formula	case	method	quadrupole coupling eQVzz/h of ⁶⁹Ga [MHz]	field-gradient asymmetry η	net spin on the atom (in its Voronoi cell) [electrons]	net s spin on the atom (in its PAW sphere) [electrons]	net p spin on the atom (in its PAW sphere) [electrons]	net d spin on the atom (in its PAW sphere) [electrons]
wurtzite GaN	calcium–indium defect pair (Ca_Ga–In_Ga), charge +1, spin 1, about Cs symmetry, nucleus: Ga with 4 N at 1.93 to 1.96 Å, 1.96 Å from the atom with the most spin, mean of 2 alike	DFT-HSE06	22.2	0.16	-0.008	-0.006	-0.012	0.009